Relaxed structures from a DFT study of N on O's site near the interface of Al2O3 on Al0.25Ga0.75N(0001)

They can include metastable forms and reference structures, such as a clean host or a free molecule. Learned potentials proposed many of the starting structures, and made any amorphous part.

A periodic cell (Al71Ga56H4N76O78, charge +3), relaxed in r2SCAN:
285
Lattice="11.4785 0 0 -0.4415 11.47 0 -0.3357 -0.4538 23.5157" pbc="T T T"
N 3.497 0.879 0.031
N 5.582 3.172 0.055
N 2.534 3.996 0.137
N 10.951 4.787 0.145
N 7.841 5.486 0.089
N 0.808 10.084 0.079
N 0.362 1.677 0.201
N 8.722 2.397 0.173
N 4.716 6.288 0.214
N 6.921 8.585 0.197
N 6.541 0.158 0.32
N 1.739 7.075 0.284
N 10.04 7.839 0.334
N 3.953 9.324 0.261
N 9.121 10.915 0.342
Al 5.181 1.45 0.73
Ga 2.187 2.173 0.724
Ga 7.35 3.713 0.702
Ga 10.481 2.994 0.754
Ga 4.326 4.461 0.769
Ga 1.228 5.251 0.81
Ga 9.571 5.996 0.819
Ga 6.54 6.759 0.789
Al 3.489 7.572 0.845
Ga 0.357 8.343 0.849
Ga 2.574 10.618 0.766
Ga 10.963 11.335 0.807
Al 8.285 0.711 0.882
Ga 8.668 9.088 0.9
Al 5.669 9.834 0.859
N 5.18 1.387 2.676
N 2.163 2.161 2.701
N 10.526 2.96 2.711
N 7.405 3.724 2.715
N 4.324 4.485 2.732
N 3.405 7.556 2.735
N 5.666 9.889 2.749
N 2.562 10.663 2.726
N 8.246 0.675 2.763
N 1.25 5.297 2.765
N 9.615 6.007 2.789
N 6.53 6.791 2.76
N 0.401 8.3 2.794
N 8.729 9.086 2.822
N 10.956 11.365 2.751
Al 6.508 0.179 3.333
Al 3.453 0.926 3.328
Ga 0.381 1.688 3.339
Ga 8.749 2.461 3.333
Ga 5.637 3.182 3.305
Ga 2.558 3.964 3.328
Ga 4.75 6.278 3.339
Ga 3.877 9.36 3.337
Ga 10.966 4.734 3.359
Ga 7.836 5.499 3.359
Al 1.692 7.041 3.36
Ga 10.079 7.811 3.362
Ga 6.955 8.583 3.392
Ga 0.819 10.112 3.379
Ga 9.173 10.888 3.378
N 6.532 0.176 5.24
N 3.423 0.892 5.253
N 0.335 1.712 5.303
N 8.805 2.459 5.305
N 5.65 3.202 5.277
N 2.567 3.963 5.29
N 10.957 4.692 5.339
N 4.797 6.308 5.31
N 1.682 7.031 5.263
N 10.052 7.843 5.332
N 3.854 9.383 5.296
N 0.845 10.126 5.331
N 9.186 10.832 5.341
N 7.826 5.54 5.382
N 6.995 8.565 5.356
Ga 7.42 3.675 5.846
Ga 9.671 6.031 5.847
Ga -0.071 -0.088 5.929
Ga 8.296 0.664 5.903
Ga 5.185 1.417 5.892
Ga 2.117 2.181 5.926
Al 10.528 2.936 5.914
Ga 4.333 4.498 5.872
Ga 1.264 5.248 5.911
Al 6.51 6.83 5.863
Ga 3.438 7.585 5.895
Ga 0.377 8.332 5.896
Al 8.739 9.086 5.905
Ga 5.638 9.872 5.901
Al 2.568 10.63 5.905
N 10.526 2.882 7.833
N 4.301 4.488 7.827
N 6.529 6.812 7.807
N 8.751 9.09 7.817
N 2.592 10.607 7.812
N -0.038 -0.059 7.895
N 8.299 0.704 7.87
N 5.188 1.445 7.856
N 2.084 2.219 7.921
N 7.461 3.675 7.866
N 1.303 5.218 7.899
N 9.67 6.004 7.87
N 3.449 7.624 7.86
N 0.381 8.317 7.853
N 5.599 9.876 7.861
Ga 7.865 5.506 8.001
Al 8.789 2.43 8.434
Ga 5.64 3.229 8.429
Ga 10.985 4.673 8.408
Ga 4.74 6.289 8.4
Ga 10.093 7.825 8.42
Ga 6.962 8.63 8.433
Ga 6.524 0.188 8.495
Ga 3.424 0.915 8.493
Al 0.363 1.669 8.517
Al 2.609 3.951 8.457
Ga 1.696 7.047 8.468
Al 3.871 9.379 8.458
Ga 0.835 10.102 8.492
Ga 9.215 10.891 8.451
N 8.828 2.457 10.325
N 4.7 6.275 10.326
N 5.662 3.295 10.378
N 2.722 3.942 10.389
N 11.024 4.607 10.382
N 10.142 7.821 10.377
N 6.912 8.695 10.381
N 3.858 9.415 10.362
N 9.229 10.873 10.392
N 6.49 0.213 10.472
N 3.412 0.891 10.472
N 0.331 1.658 10.483
N 1.677 7.017 10.46
N 0.881 10.078 10.465
Ga 1.373 5.167 10.893
Ga 8.741 9.106 10.921
Ga 5.151 1.512 11.039
Al 10.499 2.889 11.041
Ga 7.446 3.575 10.95
Al 4.419 4.552 11.008
Ga 3.439 7.625 10.974
Al 5.565 9.947 11.037
Ga 8.316 0.644 11.063
Ga 2.115 2.195 11.05
Ga 10.166 6.084 11.072
Ga 6.256 7.012 11.061
Ga 0.419 8.337 11.118
Al 2.571 10.615 11.104
Ga -0.058 -0.195 11.153
N 7.68 5.637 11.268
N 8.522 6.173 12.028
H 8.397 0.7 12.592
O 1.037 4.986 12.71
O 8.959 9.06 12.735
O 4.736 2.021 12.85
O 7.345 3.335 12.78
O 4.757 4.784 12.767
O 3.759 7.486 12.786
O 6.396 7.479 12.802
O 5.207 9.977 12.765
O 10.394 2.979 12.861
O 2.502 10.771 12.888
O 1.887 2.422 12.968
O 0.116 7.811 12.969
O -0.294 10.676 12.953
Al 7.956 7.857 13.514
Al 0.523 3.487 13.63
Al 5.676 3.377 13.662
Al 8.769 2.851 13.8
Al 3.94 6.038 13.812
Al 0.761 6.361 13.815
Al 5.131 8.385 13.774
Al 10.478 9.175 13.865
Al 4.046 10.838 13.906
Al 3.316 2.149 13.995
Al 1.089 11.079 14.165
O 8.702 1.28 14.646
O 10.983 5.44 14.646
O 2.343 6.139 14.646
O 9.321 7.457 14.597
O 4.127 3.531 14.845
O 6.848 8.647 14.819
O 5.562 0.409 14.867
O 3.139 0.621 14.943
O 4.999 6.824 14.948
O 4.097 9.373 14.914
O 0.436 0.768 15.041
O 6.675 2.899 15.103
O 8.96 4.015 15.061
Al 9.229 5.766 15.142
O 0.655 9.568 15.101
O 9.436 10.131 15.103
Al 10.159 0.399 15.279
O 0.827 3.355 15.362
Al 7.058 1.083 15.48
O 7.408 5.824 15.621
Al 7.961 9.558 15.894
Al 6.423 7.252 16.027
Al 7.404 4.102 16.256
Al -0.081 4.734 16.317
Al 4.548 0.761 16.41
Al 2.34 6.359 16.427
O 7.304 11.048 16.467
Al 0.551 1.914 16.555
Al 4.31 3.86 16.604
Al 3.971 9.059 16.621
O 2.471 8.102 16.748
O 10.319 1.262 16.784
Al 0.919 9.072 16.78
O 9.693 5.783 16.906
O 0.717 6.154 16.875
O 7.965 8.155 16.976
O 6.169 1.367 17.082
O 3.795 2.256 17.13
O 5.276 7.973 17.247
O 5.883 4.375 17.281
O 3.241 5.119 17.286
Al 9.541 7.488 17.326
O 3.956 10.688 17.35
O 10.729 8.775 17.384
O -0.207 3.416 17.53
O 8.5 3.702 17.667
Al 7.17 0.321 17.992
O 1.511 1.322 17.977
Al 9.625 2.382 17.951
O 1.511 9.803 18.349
O 8.496 1.141 18.685
Al 9.049 5.173 18.665
Al 3.272 2.239 18.831
Al 5.054 7.59 18.977
Al 1.551 -0.067 19.109
Al 5.852 4.531 19.108
O 9.648 7.065 19.052
Al 10.331 9.335 19.086
O 5.915 10.721 19.127
O 2.102 3.594 19.204
O 8.692 10.041 19.221
O -0.617 11.007 19.239
Al 0.288 3.374 19.346
Al 2.907 5.227 19.266
O 4.628 5.92 19.311
O 3.727 8.751 19.26
Al 4.103 10.588 19.266
O 1.671 6.564 19.367
O 3.386 0.529 19.482
O 10.559 2.096 19.485
O 10.658 4.837 19.5
Al 1.939 8.371 19.531
Al 9.846 0.447 19.613
O 4.767 3.168 19.551
O 7.5 5.082 19.61
Al 7.119 9.608 19.747
Al -0.174 6.56 19.762
O 6.506 8.013 19.801
O 0.12 8.424 19.972
O 1.598 -0.361 21.038
O 6.706 1.989 21.232
O 0.546 3.521 21.233
O 3.026 5.039 21.185
O 3.989 10.533 21.207
O 9.29 0.536 21.323
Al 5.213 2.835 21.447
O 5.771 4.666 21.428
O 2.054 8.576 21.354
O 3.394 2.197 21.451
O 8.932 3.764 21.49
O 10.825 6.267 21.501
O 7.241 9.665 21.513
Al 3.178 0.374 21.579
Al 7.573 5.03 21.552
O 8.008 6.824 21.621
O 4.821 7.554 21.588
O 10.022 9.197 21.611
Al 0.495 9.515 21.665
Al 8.32 2.039 21.794
Al 2.234 3.551 21.775
Al 10.594 4.445 21.755
Al 6.624 7.981 21.765
Al 4.454 5.81 21.862
Al 3.673 8.919 21.914
Al 9.62 7.449 22.017
Al 8.749 10.393 22.043
H 0.02 1.202 22.694
H 6.233 -0.312 22.809
H 1.37 6.638 22.779

A periodic cell (Al71Ga56H4N76O78, charge +3), relaxed in r2SCAN:
285
Lattice="11.4785 0 0 -0.4415 11.47 0 -0.3357 -0.4538 23.5157" pbc="T T T"
N 3.49 0.894 0.018
N 5.578 3.18 0.054
N 2.532 3.997 0.113
N 10.954 4.79 0.124
N 7.849 5.494 0.089
N 0.797 10.096 0.067
N 0.353 1.683 0.205
N 8.726 2.404 0.178
N 4.709 6.295 0.208
N 6.919 8.594 0.196
N 6.537 0.17 0.326
N 1.738 7.086 0.278
N 10.041 7.847 0.335
N 3.95 9.34 0.256
N 9.11 10.923 0.335
Al 5.172 1.454 0.733
Ga 2.178 2.179 0.722
Ga 7.353 3.722 0.704
Ga 10.479 3.006 0.762
Ga 4.316 4.477 0.766
Ga 1.226 5.262 0.799
Ga 9.579 6.007 0.815
Ga 6.537 6.769 0.783
Al 3.488 7.586 0.843
Ga 0.356 8.357 0.849
Ga 2.562 10.628 0.757
Ga 10.951 11.339 0.807
Al 8.282 0.72 0.892
Ga 8.665 9.095 0.903
Al 5.665 9.843 0.863
N 5.176 1.394 2.683
N 2.155 2.17 2.7
N 10.518 2.97 2.719
N 7.401 3.727 2.703
N 4.32 4.493 2.727
N 6.528 6.801 2.742
N 3.406 7.564 2.733
N 2.555 10.67 2.723
N 8.244 0.684 2.776
N 1.248 5.307 2.754
N 9.62 6.017 2.771
N 0.4 8.31 2.793
N 8.729 9.095 2.825
N 5.665 9.896 2.756
N 10.95 11.372 2.757
Al 6.508 0.184 3.349
Al 3.446 0.931 3.334
Ga 5.639 3.191 3.32
Ga 2.552 3.972 3.336
Ga 4.756 6.287 3.348
Ga 3.874 9.366 3.345
Ga 0.373 1.695 3.354
Ga 8.741 2.471 3.361
Ga 10.963 4.747 3.375
Ga 7.84 5.504 3.354
Al 1.692 7.049 3.37
Ga 10.08 7.812 3.377
Ga 6.957 8.582 3.404
Ga 0.816 10.116 3.393
Ga 9.169 10.893 3.398
N 6.534 0.18 5.262
N 3.415 0.897 5.256
N 0.326 1.72 5.317
N 8.791 2.475 5.334
N 5.652 3.216 5.283
N 2.555 3.976 5.29
N 10.943 4.708 5.337
N 7.823 5.548 5.312
N 4.805 6.318 5.31
N 1.679 7.041 5.27
N 10.049 7.846 5.333
N 3.851 9.389 5.303
N 0.838 10.128 5.344
N 7 8.565 5.362
N 9.18 10.844 5.365
Ga 8.295 0.681 5.929
Ga 5.179 1.432 5.89
Ga 2.112 2.195 5.935
Al 10.523 2.961 5.934
Ga 7.42 3.742 5.901
Ga 4.325 4.514 5.879
Ga 1.241 5.263 5.932
Ga 9.623 6.033 5.897
Al 6.539 6.811 5.898
Ga 3.439 7.585 5.913
Ga 0.363 8.329 5.929
Al 8.745 9.085 5.924
Ga 5.64 9.863 5.908
Al 2.563 10.632 5.921
Ga -0.072 -0.083 5.951
N 4.283 4.501 7.824
N 9.641 6.02 7.843
N 6.547 6.815 7.794
N 8.768 9.094 7.835
N 2.587 10.606 7.827
N -0.037 -0.056 7.925
N 8.302 0.709 7.95
N 5.172 1.448 7.853
N 2.078 2.23 7.922
N 10.521 2.908 7.853
N 7.448 3.714 7.87
N 1.281 5.235 7.908
N 3.451 7.625 7.874
N 0.372 8.317 7.885
N 5.599 9.87 7.873
Al 8.774 2.49 8.414
Ga 5.629 3.243 8.415
Ga 7.868 5.543 8.426
Ga 4.773 6.299 8.409
Ga 6.977 8.613 8.44
Ga 6.48 0.181 8.461
Ga 3.407 0.918 8.5
Al 0.356 1.688 8.52
Al 2.587 3.976 8.467
Ga 10.947 4.735 8.457
Ga 1.701 7.053 8.504
Ga 10.088 7.792 8.49
Al 3.868 9.374 8.476
Ga 0.837 10.089 8.531
Ga 9.238 10.857 8.467
N 4.793 6.276 10.332
N 8.79 2.503 10.356
N 5.598 3.272 10.355
N 2.663 3.986 10.385
N 10.916 4.703 10.412
N 7.842 5.554 10.385
N 10.09 7.768 10.442
N 6.958 8.693 10.385
N 3.881 9.419 10.381
N 6.482 0.208 10.509
N 3.397 0.881 10.476
N 0.327 1.677 10.479
N 1.716 7.032 10.492
N 0.872 10.049 10.502
N 9.226 10.884 10.5
Ga 8.297 0.703 10.652
Ga 7.366 3.756 10.859
Ga 1.255 5.207 10.898
Ga 5.125 1.532 11.038
Ga 2.121 2.226 11.025
Al 10.518 2.953 10.982
Al 4.382 4.567 10.989
Ga 6.523 6.859 10.951
Ga 3.52 7.596 10.976
Ga 8.759 9.071 11.015
Al 5.616 9.882 11.005
Ga 9.604 6.005 11.121
Ga 0.366 8.263 11.149
Al 2.575 10.598 11.122
Ga -0.013 -0.173 11.184
O 7.328 3.547 12.719
O 1.122 4.983 12.741
O 6.686 7.249 12.738
O 4.795 2.034 12.844
O 10.464 3.101 12.793
O 4.708 4.75 12.754
O 3.931 7.472 12.772
O 9.089 8.903 12.831
O 5.416 9.865 12.752
O 2.622 10.781 12.924
O 1.939 2.384 12.951
N 9.062 5.795 13.019
O -0.241 10.727 12.977
O 0.23 7.885 13.053
Al 8.934 3.862 13.412
H 8.343 0.177 13.649
Al 5.704 3.41 13.647
Al 0.615 3.463 13.595
Al 8.208 7.594 13.616
Al 5.374 8.231 13.721
Al 3.98 6.025 13.804
Al 0.82 6.38 13.797
Al 4.193 10.643 13.827
Al 10.609 9.212 13.947
Al 3.377 2.125 13.982
O 8.526 0.92 14.242
Al 1.142 11.183 14.206
O 2.4 6.175 14.645
O 11.036 5.523 14.678
O 5.444 0.388 14.807
O 6.968 8.519 14.77
O 4.159 3.501 14.863
O 5.124 6.723 14.914
O 4.268 9.243 14.874
O 3.007 0.73 15.04
O 0.37 0.846 14.951
O 9.497 7.6 15.029
Al 10.126 0.442 15.127
O 6.699 2.869 15.082
O 9.036 3.953 15.128
Al 9.284 5.766 15.126
O 0.711 9.678 15.134
O 9.462 10.179 15.094
O 0.811 3.386 15.339
Al 6.944 1.07 15.407
O 7.49 5.814 15.653
Al 7.995 9.532 15.859
Al 6.476 7.221 16.061
Al 7.447 4.065 16.237
Al -0.104 4.704 16.326
Al 4.414 0.753 16.39
Al 2.362 6.363 16.418
O 7.233 11.022 16.361
O 10.109 1.435 16.536
Al 0.472 1.923 16.474
Al 4.307 3.841 16.613
Al 4.001 9.017 16.571
O 2.471 8.112 16.717
Al 0.959 9.148 16.8
O 9.745 5.734 16.915
O 0.743 6.109 16.865
O 6.09 1.318 17.023
O 7.941 8.192 17.032
Al 9.597 7.517 17.072
O 3.767 2.269 17.213
O 5.266 7.918 17.237
O 5.895 4.369 17.257
O 3.25 5.122 17.296
O 10.777 8.803 17.347
O 3.903 10.646 17.293
O -0.211 3.389 17.529
O 8.467 3.712 17.704
O 1.336 1.181 17.828
Al 7.127 0.278 17.909
Al 9.573 2.372 17.92
O 1.547 9.8 18.387
O 8.474 1.08 18.609
Al 9.06 5.224 18.62
O 9.695 7.141 18.938
Al 3.418 2.28 18.953
Al 5.046 7.574 18.973
Al 1.481 -0.067 19.062
Al 5.897 4.555 19.072
Al 10.257 9.224 19.059
O 5.864 10.702 19.07
O 2.123 3.547 19.218
Al 2.896 5.223 19.244
O 8.647 10.026 19.222
Al 4.042 10.566 19.212
O -0.663 10.919 19.247
Al 0.272 3.337 19.32
O 4.634 5.902 19.319
O 1.658 6.558 19.341
O 3.719 8.722 19.264
O 3.348 0.539 19.438
O 10.529 2.05 19.436
O 10.65 4.838 19.492
Al 1.927 8.368 19.542
Al 9.81 0.389 19.579
O 4.872 3.176 19.587
O 7.517 5.133 19.607
Al -0.193 6.572 19.73
Al 7.07 9.614 19.733
O 6.484 8.009 19.811
O 0.115 8.42 19.985
O 1.57 -0.337 21.026
O 0.53 3.498 21.209
O 3.021 5.039 21.169
O 3.959 10.541 21.174
O 9.276 0.534 21.304
O 6.71 1.968 21.272
O 3.407 2.204 21.398
O 2.041 8.583 21.361
Al 5.245 2.855 21.477
O 8.925 3.765 21.483
O 5.787 4.681 21.461
Al 7.581 5.051 21.542
O 10.803 6.271 21.478
O 7.199 9.686 21.506
Al 3.157 0.374 21.553
O 8.005 6.842 21.625
O 4.808 7.56 21.598
O 9.995 9.195 21.613
Al 0.468 9.529 21.632
Al 2.224 3.548 21.741
Al 10.588 4.449 21.72
Al 8.335 2.037 21.795
Al 4.45 5.815 21.848
Al 6.612 7.993 21.758
Al 3.663 8.931 21.903
Al 9.617 7.457 22.02
Al 8.722 10.395 22.028
H 0.01 1.207 22.698
H 6.236 -0.299 22.815
H 1.37 6.658 22.772

A periodic cell (Al71Ga56H4N76O78, charge +4, net moment 1 μB), relaxed in r2SCAN:
285
Lattice="11.4785 0 0 -0.4415 11.47 0 -0.3357 -0.4538 23.5157" pbc="T T T"
N 3.505 0.886 0.036
N 2.537 3.997 0.137
N 10.94 4.781 0.127
N 7.836 5.485 0.091
N 0.801 10.088 0.074
N 0.37 1.677 0.202
N 8.724 2.395 0.197
N 4.709 6.291 0.217
N 6.92 8.576 0.194
N 6.543 0.142 0.337
N 1.734 7.075 0.278
N 10.034 7.842 0.326
N 3.95 9.328 0.251
N 9.117 10.918 0.346
N 5.614 3.16 0.473
Ga 2.189 2.172 0.742
Al 5.166 1.355 0.819
Ga 10.495 2.99 0.762
Ga 7.444 3.739 0.796
Ga 4.273 4.518 0.83
Ga 1.211 5.254 0.806
Ga 9.576 6.005 0.818
Ga 6.54 6.76 0.803
Al 3.481 7.582 0.848
Ga 0.351 8.345 0.847
Ga 2.564 10.611 0.765
Ga 10.959 11.336 0.813
Al 8.286 0.705 0.906
Ga 8.666 9.087 0.906
Al 5.67 9.815 0.867
N 5.18 1.364 2.731
N 2.169 2.161 2.709
N 10.532 2.96 2.716
N 3.409 7.557 2.734
N 2.563 10.663 2.724
N 8.248 0.674 2.78
N 7.427 3.728 2.77
N 4.321 4.491 2.771
N 1.25 5.296 2.759
N 9.62 6.009 2.783
N 6.533 6.788 2.763
N 0.403 8.3 2.789
N 8.732 9.085 2.825
N 5.669 9.883 2.754
N 10.959 11.366 2.752
Ga 5.645 3.179 3.335
Ga 3.878 9.36 3.348
Al 6.522 0.161 3.366
Al 3.442 0.917 3.359
Ga 0.384 1.687 3.351
Ga 8.766 2.452 3.369
Ga 2.547 3.964 3.352
Ga 10.966 4.737 3.37
Ga 7.849 5.514 3.391
Ga 4.756 6.293 3.365
Al 1.695 7.041 3.362
Ga 10.084 7.811 3.371
Ga 6.96 8.58 3.403
Ga 0.821 10.11 3.383
Ga 9.18 10.885 3.389
N 6.541 0.17 5.259
N 3.423 0.89 5.269
N 0.341 1.714 5.308
N 8.81 2.46 5.327
N 5.659 3.202 5.295
N 2.571 3.964 5.301
N 10.96 4.696 5.347
N 4.809 6.311 5.324
N 1.692 7.031 5.261
N 10.06 7.843 5.337
N 3.86 9.382 5.303
N 0.851 10.127 5.329
N 9.194 10.835 5.345
N 7.836 5.544 5.385
N 7.003 8.564 5.361
Ga -0.063 -0.088 5.936
Ga 8.304 0.663 5.921
Ga 5.191 1.412 5.904
Ga 2.12 2.182 5.942
Al 10.535 2.938 5.927
Ga 7.43 3.688 5.872
Ga 4.34 4.501 5.885
Ga 1.269 5.254 5.92
Ga 9.672 6.033 5.87
Al 6.526 6.829 5.883
Ga 3.445 7.584 5.909
Ga 0.389 8.333 5.897
Al 8.747 9.091 5.907
Ga 5.645 9.867 5.915
Al 2.572 10.626 5.917
N 10.531 2.884 7.841
N 4.31 4.493 7.835
N 6.55 6.817 7.812
N 0.402 8.321 7.848
N 8.761 9.104 7.812
N 2.601 10.604 7.819
N -0.026 -0.056 7.898
N 8.306 0.708 7.881
N 5.193 1.438 7.859
N 2.091 2.224 7.927
N 7.467 3.687 7.885
N 1.315 5.224 7.899
N 9.68 6.013 7.889
N 3.466 7.62 7.87
N 5.61 9.874 7.87
Ga 7.876 5.513 8.082
Al 8.792 2.434 8.447
Ga 5.641 3.221 8.428
Ga 11.004 4.672 8.404
Ga 4.767 6.29 8.408
Ga 10.11 7.851 8.401
Ga 6.979 8.636 8.434
Ga 6.531 0.188 8.505
Ga 3.427 0.913 8.496
Al 0.369 1.672 8.523
Al 2.618 3.957 8.465
Ga 1.711 7.05 8.477
Al 3.882 9.378 8.465
Ga 0.844 10.104 8.5
Ga 9.226 10.9 8.457
N 8.822 2.458 10.335
N 4.782 6.275 10.335
N 5.628 3.254 10.369
N 2.725 3.956 10.393
N 11.027 4.626 10.377
N 10.153 7.862 10.356
N 6.943 8.705 10.384
N 3.874 9.411 10.366
N 9.246 10.887 10.395
N 6.498 0.208 10.482
N 3.4 0.881 10.469
N 0.332 1.672 10.481
N 1.709 7.021 10.469
N 0.884 10.075 10.47
Ga 1.367 5.177 10.898
Ga 10.081 6.115 10.913
Ga 8.761 9.128 10.922
Ga 5.134 1.487 11.037
Ga 2.116 2.204 11.044
Al 10.496 2.904 11.034
Ga 7.391 3.512 10.965
Al 4.434 4.551 10.998
Ga 6.376 6.995 11.042
Ga 3.489 7.611 10.967
Al 5.584 9.937 11.026
Ga 8.327 0.644 11.07
N 7.752 5.507 11.07
Ga 0.436 8.331 11.127
Al 2.575 10.605 11.099
Ga -0.042 -0.181 11.156
N 8.579 5.732 12.032
H 8.43 0.663 12.6
O 4.796 4.771 12.748
O 1.068 4.979 12.716
O 9.013 9.041 12.734
O 7.323 3.229 12.782
O 3.837 7.447 12.772
O 6.544 7.416 12.812
O 5.257 9.925 12.759
O 4.721 1.997 12.851
O 10.403 2.971 12.855
O 2.53 10.755 12.885
O 1.87 2.403 12.966
O 0.153 7.837 12.984
O -0.274 10.705 12.963
Al 5.673 3.353 13.639
Al 0.522 3.491 13.622
Al 7.978 7.982 13.632
Al 8.783 2.835 13.767
Al 3.962 5.997 13.813
Al 0.771 6.362 13.799
Al 5.169 8.337 13.756
Al 10.532 9.198 13.878
Al 4.079 10.795 13.874
Al 3.304 2.146 13.979
Al 1.108 11.106 14.17
O 10.982 5.441 14.62
O 2.357 6.159 14.639
O 9.35 7.49 14.648
O 8.692 1.288 14.657
O 4.087 3.572 14.793
O 5.567 0.381 14.852
O 3.126 0.62 14.936
O 5.03 6.807 14.937
O 6.838 8.689 14.857
O 4.11 9.339 14.891
O 8.941 4.008 15.03
O 0.425 0.772 15.064
O 6.625 2.899 15.115
Al 9.23 5.762 15.088
O 0.656 9.592 15.108
O 9.423 10.136 15.109
Al 10.144 0.403 15.287
O 0.804 3.361 15.363
Al 7.043 1.096 15.476
O 7.434 5.851 15.595
Al 6.426 7.248 16.039
Al 7.963 9.585 15.952
Al 7.413 4.119 16.194
Al -0.105 4.746 16.307
Al 4.531 0.742 16.363
Al 2.324 6.37 16.415
Al 0.517 1.927 16.543
Al 4.292 3.876 16.541
O 7.306 11.079 16.492
Al 3.965 9.056 16.596
O 10.298 1.257 16.806
O 2.459 8.112 16.757
Al 0.915 9.095 16.785
O 9.696 5.763 16.876
O 0.704 6.161 16.867
O 3.758 2.261 17.022
O 7.965 8.156 16.995
O 6.126 1.365 17.077
O 5.867 4.449 17.17
O 5.266 7.98 17.243
O 3.222 5.116 17.272
Al 9.559 7.479 17.272
O 3.927 10.685 17.334
O 10.723 8.791 17.38
O -0.227 3.423 17.532
O 8.466 3.713 17.65
Al 7.142 0.346 17.997
O 1.508 1.329 17.978
Al 9.597 2.395 17.954
O 1.501 9.823 18.363
Al 9.028 5.188 18.642
O 8.45 1.181 18.719
Al 3.117 2.199 18.653
Al 5.846 4.616 18.947
O 9.641 7.053 19.012
Al 5.037 7.617 18.974
Al 1.526 -0.067 19.141
Al 10.304 9.338 19.081
O 5.888 10.741 19.13
O 2.082 3.589 19.184
Al 2.894 5.229 19.231
O 8.667 10.065 19.212
Al 4.073 10.6 19.246
Al 0.263 3.382 19.346
O 4.62 5.94 19.279
O 3.708 8.762 19.268
O -0.639 11.012 19.268
O 4.764 3.215 19.351
O 1.653 6.562 19.361
O 3.379 0.578 19.479
O 10.546 2.095 19.484
O 10.621 4.827 19.517
Al 1.92 8.372 19.528
Al 9.812 0.456 19.618
O 7.457 5.089 19.587
Al 7.096 9.628 19.75
Al -0.195 6.563 19.754
O 6.491 8.029 19.8
O 0.099 8.426 19.966
Al 5.169 2.876 21.048
O 1.608 -0.331 21.05
O 0.552 3.524 21.229
O 3.029 5.034 21.152
O 3.979 10.542 21.194
O 9.23 0.547 21.326
O 2.038 8.588 21.348
O 6.59 1.985 21.388
O 3.506 2.249 21.495
O 8.886 3.745 21.48
O 5.726 4.605 21.456
O 10.803 6.266 21.492
O 7.224 9.668 21.516
Al 3.209 0.395 21.586
Al 7.537 5.018 21.552
O 7.986 6.809 21.612
O 4.809 7.541 21.584
O 10.002 9.203 21.604
Al 10.57 4.438 21.731
Al 0.483 9.528 21.663
Al 8.267 2.037 21.829
Al 2.244 3.563 21.777
Al 6.612 7.981 21.761
Al 4.439 5.8 21.867
Al 3.663 8.921 21.901
Al 9.601 7.449 22.012
Al 8.729 10.398 22.049
H 0.033 1.205 22.696
H 6.218 -0.311 22.826
H 1.362 6.644 22.773
